{"formula": "diffusion of Co atoms along the Σ5 (310) symmetric tilt grain boundary ([001] tilt axis) in bcc Nb", "xc": "PBEsol", "remark": "the same calculation in r2SCAN missed its lab check; metastable, as the host can rebuild around the defect", "Co interstitial(cy) migration barrier along [001] [eV]": 0.13, "Co interstitial(cy) migration barrier along [1-30] [eV]": 0.13}